DFT results

Q: What does SevenNet-0 (machine-learned potential) give for MoTiNb2 (Fm-3m)?
A: The lowest optical phonon frequency at Γ (imaginary shown as negative) is 57.68 cm⁻¹.

Q: What does r²SCAN give for ZnCs2F5 (P4/mmm) (biaxial ε∥ = +2%, (001) plane)?
A: The lowest optical phonon frequency at Γ (imaginary shown as negative) is 54.18 cm⁻¹.

Q: What does HSE06+D3(BJ) give for PtTiS3Te (P3m1) (same cell size and shape as ZrPtS3Te) (remark: doubtful)?
A: The lowest optical phonon frequency at Γ (imaginary shown as negative) is 32.98 cm⁻¹.

Q: What does r²SCAN+D3(BJ) give for BiSbAlS4Br (Cm) (biaxial ε∥ = -1.6%, (001) plane)?
A: The lowest optical phonon frequency at Γ (imaginary shown as negative) is 53.93 cm⁻¹.